Calculated properties

crystal	space group	case	theory	remark	result
Pd₄RhFe₄	I4/mmm, #139	(100) slab, 7.9 Å thick layer	hybrid DFT (HSE06)	-	net magnetic moment μ 1.76 μB per atom
MoLaO₄	C2/c, #15	(010) slab, 11.4 Å thick layer	hybrid DFT (HSE06)	-	net magnetic moment μ 0.17 μB per atom
AuY₂	Pnma, #62	(010) slab, 14.7 Å thick layer	DFT (LDA)	-	mean density of states in a window of roughly ±0.2 eV centred on EF 1.077 states/eV per atom
RhTaP	P31m, #157	V_P× (3-fold site), 27-atom supercell, referenced to the pure elements	DFT (r2SCAN)	-	defect formation energy 3.67 eV
Be2Pr2GeO7	P-421m	(100) surface, 3.8 Å film	hybrid DFT (HSE06)	not the ground state	largest atomic spin magnetic moment 1.902 μ_B
LaHfAu2Ga2	P-6m2	(11-20) surface, 6.7 Å film	DFT (PBEsol)	-	surface energy 1.51 J/m2
AlIr₂NbSr	I-4m2, #119	Nbᵢ×, 25-atom supercell, referenced to the pure elements	PET-OMat-S (machine-learned potential)	-	defect formation energy 2.21 eV
AgSeO₃	P2₁/m, #11	two-dimensional crystal, 1 monolayer	r2SCAN+rVV10	-	WF 5.94 eV
AuPt₈	I4/mmm, #139	V_Pt× (next to 1 Au and 11 Pt), 27-atom simulation cell, Pt-rich chemical potentials	r2SCAN+SOC	doubtful: it includes the strain energy of another functional's geometry	defect formation energy 0.84 eV
Cd₃O₂Cl₂	P2₁/c, #14	(001) slab, 14.9 Å thick layer	DFT (LDA)	-	CBM depth below vacuum 4.91 eV
TiSc₄Sb₅	I4/mmm, #139	-	hybrid DFT (HSE06)	-	calculated band gap 0.00 eV
ZrTe3	-	neutral Zr-on-Te antisite (next to 4 Zr) in a sheet, 32-atom cell, Te-rich	PET-MAD-S 1.6 (machine-learned potential)	-	defect formation energy 4.87 eV
PdRhBaSb₂	P4/nmm, #129	-	r2SCAN+D3(BJ)+SOC	-	mean density of states in a window of roughly ±0.2 eV centred on EF 0.530 states/eV per atom
Ag₃Zr₄	I4/mmm, #139	(100) slab, 8.4 Å thick layer	r2SCAN+SOC	-	mean density of states in a window of roughly ±0.2 eV centred on EF 0.995 states/eV per atom
Cu₂SrSiS₄	I-42m, #121	(100) slab, 9.2 Å thick layer	DFT (r2SCAN)	-	CBM depth below vacuum 3.37 eV
AlFe₂CrB₄	Pmmm, #47	Ga_Al, 1 out of 4	hybrid DFT (HSE06)	-	mean density of states in a window of roughly ±0.4 eV centred on EF 0.198 states/eV per atom; spin polarization around the Fermi energy -14.04 %; total spin moment ms of the cell 19.96 μ_B; largest atomic spin magnetic moment 2.002 μ_B
HfZrCoSi2	I-4m2	(100) surface, 3.8 Å film	DFT (r2SCAN)	doubtful	WF 3.60 eV
BiInS₂	-	(100) thin film, roughly 12 angstroms thick, using the ordered phase's crystallographic axes, outermost sulfur atoms replaced by selenium	DFT (PBEsol)	-	mean NN distance 2.620 Å; thickness d from the bottommost to the topmost atom 11.30 Å; nearest-neighbor distance between a substituted site and the rest of the film 2.649 Å
Al₂Cr	I4₁/amd, #141	(001) slab, 5.8 Å thick layer	HISS	-	WF 4.48 eV
Zn₁₁Ca	I4₁/amd, #141	Cd_Zn (site 1 of 3), 1 out of 22	r2SCAN-L	doubtful: it includes the strain energy of another functional's geometry	substitution energy -0.01 eV
La3Cr2N6	I4/mmm	(101) surface, 3.7 Å film	hybrid DFT (HSE06)	doubtful	net magnetic moment μ 0.27 μB per atom
Sn₃Pt₂	P6₃/mmc, #194	Ge_Pt, 25% Ge doping	DFT (PBEsol)	-	mean density of states in a window of roughly ±0.4 eV centred on EF 0.409 states/eV per atom
WTa₂S₅Se	Cm, #8	-	rVV10	-	softest optical mode frequency at q = 0 (negative if unstable) 103.6 cm^-1
Cu₂PS₄	I-42m, #121	(100) slab, 13.3 Å thick layer	hybrid DFT (HSE06)	-	mean density of states in a window of roughly ±0.2 eV centred on EF 0.617 states/eV per atom